| formula | case | theory | remark | ground-state Bader charge of C [e] | Q_Bader of C (final state, incl. core-hole charge) [e] | increase in the adsorbate's Bader electron population with the core hole (an overestimate of the charge transfer) | range of initial-state C 1s core-level shifts among like atoms (max − min) [eV] |
|---|---|---|---|---|---|---|---|
| α-cristobalite SiO2(101) with 4.9 Q³ silanols/nm² | C atom (in C6H17HfN2S; bonded to 3 H and N; one of 2 alike) of the adsorbed product of the step O-Hf(NEtMe)3* + H2S → O-Hf(NEtMe)2(SH)* + HNEtMe (earlier: Hf(NEtMe)4 binds at O-H and loses NEtMe as HNEtMe), coverage 0.61 per nm² | r²SCAN on r²SCAN+rVV10 geometries | the product may have lower forms | 0.44 | -0.77 | 0.09 | 0.28 |